Task: estimate the DFT (PBEsol) result for ZrPt7Si2 [I4/mmm].
Answer: formation energy -0.9 eV/atom

Q: What does r2SCAN+SOC give for orthorhombic ordered Sc₂Te₀.₂₅Se₀.₇₅ [Amm2] (remark: doubtful: it includes the strain energy of another functional's geometry)?
A: The formation energy is -1.0 eV/atom.

Task: estimate the r2SCAN meta-GGA result for orthorhombic Mg₂CdY₃PtCu₂ [Amm2].
Answer: formation energy -0.5 eV/atom

Task: estimate the WC result for tetragonal LaAuGa₆ [P4/mmm] (remark: doubtful: it includes the strain energy of another functional's geometry).
Answer: formation energy -0.4 eV/atom

Q: What does r2SCAN+SOC give for monoclinic Ag₈Sn₃ [C2/m]?
A: The formation energy is 0.1 eV/atom.

Task: estimate the SOGGA result for monoclinic V₂Se₃ [C2/m] (remark: doubtful: it includes the strain energy of another functional's geometry).
Answer: formation energy -0.8 eV/atom

Q: What does r2SCAN+rVV10 give for α-GeS?
A: The formation energy is -0.3 eV/atom.
Experimentally, GeS (Pnma) has a formation enthalpy of -69 kJ/mol (orthorhombic).

Q: What does DFT (PBEsol) give for orthorhombic Ca₂Pd₂Cu [Fdd2]?
A: The formation energy is -0.5 eV/atom.

Task: estimate the r2SCAN meta-GGA result for monoclinic La₄RhIn [C2/c].
Answer: formation energy -0.5 eV/atom

Q: What does PET-OMat-S (machine-learned potential) give for Ru5Pt3Al8 [Pm-3m]?
A: The formation energy is -0.9 eV/atom.

Q: What does vdW-DF-C09 give for Zr2Se3Te [C2/m] (remark: doubtful: it includes the strain energy of another functional's geometry)?
A: The formation energy is -1.3 eV/atom.

Task: estimate the HSE06 hybrid DFT result for In2HfO5 [Cmcm].
Answer: formation energy -2.3 eV/atom

Q: What does rev-vdW-DF2 give for trigonal TeP₂O₆Cl₂ [P3̄]?
A: The formation energy is -1.6 eV/atom.

Task: estimate the r2SCAN meta-GGA result for tetragonal Ti₃Ru₂Cu [P4/mmm].
Answer: formation energy -0.6 eV/atom

Q: What does HSE06 hybrid DFT give for Ag2GeSeTe2 [Cmc21]?
A: The formation energy is -0.2 eV/atom.

Task: estimate the DFT (PBEsol) result for Cu7Al6 [R-3m].
Answer: formation energy -0.2 eV/atom

Q: What does r2SCAN meta-GGA give for orthorhombic Ta₃V₂Re₆Si [Cmmm]?
A: The formation energy is -0.4 eV/atom.

Q: What does HSE06 hybrid DFT give for monoclinic Ag₂Cu₂TeO₆ [C2/m] (remark: not the ground state)?
A: The formation energy is -0.7 eV/atom.

Q: What does PET-OMAD-S (machine-learned potential) give for trigonal SrLaAg₂Ge₂ [P3̄m1] (remark: doubtful: it relaxed to a cell whose proportions differ from the given one's by over 8%)?
A: The formation energy is -0.6 eV/atom.

Task: estimate the MS1 result for tetragonal Mn₄Ir₂Co₄NiPdGa₄ [I4̄2m] (remark: doubtful: it includes the strain energy of another functional's geometry).
Answer: formation energy -0.5 eV/atom

Q: What does SevenNet-l3i5 (machine-learned potential) give for rhombohedral ordered CaPtSi₀.₂₅Ge₀.₇₅ [R3]?
A: The formation energy is -0.9 eV/atom.

Task: estimate the PET-OMat-S (machine-learned potential) result for monoclinic Hf₃ZnGa₃ [C2/m].
Answer: formation energy -0.4 eV/atom

Q: What does HSE06 hybrid DFT give for ZrNi2Sn [P63/mmc] (remark: doubtful: it includes the strain energy of another functional's geometry)?
A: The formation energy is -0.6 eV/atom.

Task: estimate the MACE-MPA-0+D3(BJ) (machine-learned potential) result for tetragonal SrTaNO₂ [I4cm].
Answer: formation energy -2.6 eV/atom